First-principles data

GeSi3H, nanosheet, Cl substitution at the outermost H sites | HSE06@PBE | ionization energy: 6.04 eV